formula & space group & method & density of states N(E) averaged over approximately E$_{F}$ ± 0.2 eV [states/eV per atom] \\
\hline
ZnNiSr$_{2}$N & P4/mmm & vdW-DF3-opt2 & 0.702 \\